Calculated properties

Hf2 O6 Pb1 Sr1 in #25 | PBE+U (remark: doubtful) | harmonic mean of the directional hole effective masses: 1.701 m0
Li2PbO2 in C2/c | revPBE (remark: doubtful) | harmonic mean of the directional hole effective masses: 1.565 m0
Cl1 H2 Li1 O1 in #63 | PBE+D3 (remark: doubtful) | harmonic mean of the directional hole effective masses: 1.678 m0
O6 Pb2 Sn1 Ti1 in #25, (001) biaxial strain, ε = +1.6% | PBE (remark: doubtful) | harmonic mean of the directional hole effective masses: 0.676 m0
Sc5InN6 in P2/m | r2SCAN | harmonic mean of the directional hole effective masses: 0.477 m0 | polycrystalline shear modulus in the Voigt-Reuss-Hill approximation: 149.2 GPa | modulus of elasticity (Hill average): 361.4 GPa
YScAlN3 in Imm2, at 4 GPa | SCAN | harmonic mean of the directional hole effective masses: 0.433 m0
Ba1 O6 Pb1 Zr2 in #25, (001) in-plane biaxial strain of +3%, no out-of-plane cell relaxation | rSCAN (remark: doubtful) | harmonic mean of the directional hole effective masses: 1.661 m0
Bi1 Mn1 Sb1 Te4, 2D sheet, +3.6% in-plane biaxial strain | r²SCAN+rVV10 | harmonic mean of the directional hole effective masses: 0.442 m0 | largest on-site spin moment: 4.389 Bohr magnetons
Bi3 Ge1 Sb1 Te7 in #156, (0001) in-plane biaxial strain of -2.25%, no out-of-plane cell relaxation | rVV10 | harmonic mean of the directional hole effective masses: 0.061 m0 | strain energy: 10.33 meV atom⁻¹ | average in-plane stress (tensile positive): -2.253 GPa
cubic SrZrO3 in #221 | PBEsol (remark: doubtful) | harmonic mean of the directional hole effective masses: 1.248 m0
ordered Na0.5Li0.5S in #194 | r2SCAN (remark: doubtful) | harmonic mean of the directional hole effective masses: 0.965 m0
α-AlAsO4 | PBEsol (remark: doubtful) | harmonic mean of the directional hole effective masses: 4.007 m0
Ga1 O3 Sc1 in #161, in the ScAlO3 lattice | vdW-DF-C09 | harmonic mean of the directional hole effective masses: 1.880 m0
A-La2O3, (10-10) biaxial strain, ε = +1.5% | PBE (remark: doubtful) | harmonic mean of the directional hole effective masses: 1.508 m0
B1 Cu1 S2 in #160 | PBE (remark: doubtful: the gap is so narrow that the bands may be inverted) | harmonic mean of the directional hole effective masses: 0.547 m0
Ge1 O6 Ti2 in #21 | r2SCAN (remark: doubtful) | harmonic mean of the directional hole effective masses: 2.337 m0
Fe2 O6 Pb1 Ti1 in #146 | PBEsol (remark: doubtful) | harmonic mean of the directional hole effective masses: 4.029 m0
Cd4 S2 Se1 Te1 in #8 | PBEsol | harmonic mean of the directional hole effective masses: 0.181 m0
Hf3 N4 O6 Zr3 in #8, ε_[010] = +1%, uniaxial | r2SCAN (remark: doubtful) | harmonic mean of the directional hole effective masses: 1.593 m0
F3 Mn1 Na1 in #221 | TPSS (remark: doubtful) | harmonic mean of the directional hole effective masses: 2.879 m0
Cd1 Pb4 Se1 Te4 in #160 | revTPSS | harmonic mean of the directional hole effective masses: 0.253 m0
N2 O3 Ti3 in #8 | r2SCAN (remark: doubtful) | harmonic mean of the directional hole effective masses: 1.060 m0
Al2 As4 B1 Ga1 in #111, (001) in-plane biaxial strain of +2.4%, no out-of-plane cell relaxation | r²SCAN+rVV10 | harmonic mean of the directional hole effective masses: 0.177 m0
Ruddlesden–Popper Sr3Ti2O7, (001) biaxial strain, ε = -2% | AM05 | harmonic mean of the directional hole effective masses: 1.354 m0